{"formula": "Sr3MoO6", "sg": "R-3", "case": "neutral O vacancy (site 1 of 2), 40-atom cell", "xc": "GGA-PBEsol", "remark": "doubtful: two programs disagree under PBEsol", "largest single-site spin moment (m_max) [μB]": 0.457}